Computed values

Formula  Symmetry  System  Functional  Remark  Surface energy [J/m2]
monoclinic Tl<sub>3</sub>SeF  P2<sub>1</sub>/m, monoclinic  (010) surface, t<sub>film</sub> = 8.4 Å  DFT (PBEsol)  -  0.15
Cs2PbCl2At2  I4/mmm  (100) surface, 8.5 Å film  DFT (LDA)  doubtful: it includes the strain energy of another functional's geometry  0.21
monoclinic LiMgCl<sub>2</sub>Br  P2<sub>1</sub>/m, monoclinic  (010) surface, t<sub>film</sub> = 9.4 Å  hybrid DFT (HSE06)  -  0.22
orthorhombic Nb<sub>2</sub>Pd  Fmmm, orthorhombic  (100) surface, t<sub>film</sub> = 3.6 Å  HISS+SOC  doubtful: it includes the strain energy of another functional's geometry  2.49
monoclinic Ca<sub>2</sub>Ag<sub>3</sub>In<sub>2</sub>  C2/m, monoclinic  (100) surface, t<sub>film</sub> = 5.1 Å  DFT (LDA)  doubtful: it includes the strain energy of another functional's geometry  0.91
tetragonal MgIr<sub>2</sub>O<sub>6</sub>  P4<sub>2</sub>/mnm, tetragonal  (001) surface, t<sub>film</sub> = 13.9 Å  DFT (r2SCAN)  -  2.42
orthorhombic Sr<sub>2</sub>Cu<sub>3</sub>O<sub>5</sub>  Cmmm, orthorhombic  (100) surface, t<sub>film</sub> = 7.8 Å  DFT (r2SCAN)  -  1.04
orthorhombic Sr<sub>2</sub>Sn<sub>2</sub>Bi  Cmmm, orthorhombic  (110) surface, t<sub>film</sub> = 13.1 Å  vdW-DF  doubtful: it includes the strain energy of another functional's geometry  0.49